Q: What does optB88-vdW//rev-vdW-DF2 give for cyclo[C(CHC)CHCHCHCH]* → CHCHCHCHCCHC* on Ru(10$\bar{1}$1) (remark: not checked against measurements)?
A: The reaction energy at infinite separation of the adsorbed species is 0.16 eV.

Q: What does RPBE//rev-vdW-DF2 give for the reaction NH2N* → NHN* + H* on Mo(321) (remark: not checked against measurements)?
A: The reaction energy at infinite separation of the adsorbed species is -0.42 eV.